Simulation summary

## the reactant complex of the gas-phase ligand exchange Al(C2H5)(CH3)2 + Zn(C2H5)2 → Al(C2H5)2(CH3) + Zn(C2H5)(CH3), singlet
PBE0-D3(BJ)//ωB97X-D3(BJ) results
remark: not checked against measurements
enthalpy change from the free reactants at 298 K: -46.7 kJ mol⁻¹

## amorphous ternary oxide containing indium and gallium in a mole ratio of 1 to 2, In atom (bonded to 6 O; to 5 O without the defect; 2.66 Å from the defect) at interstitial H (charge +1; as a hydroxyl; nearest metals In at 2.5 Å, In at 2.5 Å, In at 2.7 Å, Ga at 2.7 Å and Ga at 2.7 Å)
r²SCAN results
remark: such values missed their lab check, which had only other elements; a learned potential made the glass
indium-115 quadrupolar coupling C_Q: 302 MHz
EFG tensor asymmetry: 0.56

## alpha-cristobalite SiO2 (101) surface carrying 4.9 × 10¹⁴ single silanols/cm², band of the Si-O stretch of O bonded to Hf and Si (mixed with the Hf-O stretch of O bonded to Hf and Si; one mode per cell) at the reacting site before the step O-Hf(OMe)3* + H2S → O-Hf(OMe)2(SH)* + MeOH (earlier: Hf(OMe)4 monomer binds at O-H and loses OMe as MeOH), cell area 1.6 nm²
GGA-PBEsol results
remark: such values missed their lab check in r2SCAN+rVV10
harmonic frequency ω: 1024 cm-1

## diamond-cubic Ge [Fd-3m], B on Ge's site next to Bi on Ge's site, in its lowest form at each charge
HSE results
change in defect formation energy at -1.5% volumetric strain under hydrostatic deformation, charge state 0: -46 meV
change in defect formation energy at +1.5% volumetric strain under hydrostatic deformation, charge state 0: 43 meV
strain-induced change in formation energy of the defect in charge state 0, most favourable orientation, (001) biaxial strain of -2%: -82 meV
strain-induced change in formation energy of the defect in charge state 0, most favourable orientation, (001) biaxial strain of +2%: 72 meV
strain-induced shift in formation energy for the lowest-energy defect orientation, uniaxial stress along [110], -1% strain, q = 0: -26 meV
strain-induced shift in formation energy for the lowest-energy defect orientation, uniaxial stress along [110], +1% strain, q = 0: 12 meV

## amorphous ternary oxide containing indium and gallium in a mole ratio of 1 to 5, O atom (bonded to 3 Ga; 2.43 Å from the defect) at an O vacancy with one H 3.2 Å away (charge -1; as H on metal; the missing O was bonded to 3 Ga; the metals nearest to the vacant site are Ga at 1.6 Å, In at 1.8 Å, Ga at 2.1 Å, Ga at 3.1 Å and Ga at 3.4 Å)
LAK on r2SCAN geometries results
remark: such values missed their lab check; a learned potential made the glass; metals trap two of the electrons, and in HSE06 such forms are almost never as stable as charge +1
oxygen-17 quadrupolar coupling C_Q: 6.05 MHz

## amorphous ternary oxide containing indium and zinc in a mole ratio of 1 to 2, O atom (of a hydroxyl; neighbours Zn at 1.99 Å (which has 4 O), Zn at 2.03 Å (4 O), Zn at 2.12 Å (6 O); H at 0.986 Å; 0.99 Å from the defect) at interstitial H (charge +1; as a hydroxyl; nearest metals Zn at 2.3 Å, Zn at 2.4 Å, In at 2.5 Å, Zn at 2.5 Å and Zn at 2.6 Å), smeared by 1 eV, energy axis anchored to the peak position measured for ZnO
LAK with a full core hole on r2SCAN geometries results
remark: such values missed their lab check; a learned potential made the glass
O K-edge XANES onset energy at σ = 0.25 Mb: 533.65 eV
centre of gravity of the oxygen K-edge X-ray absorption spectrum over 528–548 eV: 539.62 eV
O K-edge XAS peak position (only peak): 539.1 eV

## gaseous FeCpH(CO), name: carbonyl(cyclopentadienyl)hydridoiron
binary-encounter-Bethe (BEB) theory on G0W0 levels//ωB97X-D3(BJ) results
remark: not checked against measurements
total ionization cross section at an incident electron energy of 8 eV: 0.00155 Å²
total ionization cross section at an incident electron energy of 10 eV: 0.414 Å²
total ionization cross section at an incident electron energy of 12 eV: 1.36 Å²
total ionization cross section at an incident electron energy of 15 eV: 3.07 Å²
total ionization cross section at an incident electron energy of 20 eV: 6.72 Å²
total ionization cross section at an incident electron energy of 30 eV: 12.4 Å²

## Mo [Im-3m], randomly placed Pd atoms on Mo sites, 3.0 per 100 lattice sites, atoms at rest, averaged over directions
PBEsol + Kubo-Greenwood results
residual electrical resistivity: 20.8 μΩ·cm
ρ_res/c (c = defect concentration): 6.9 μΩ cm per % of sites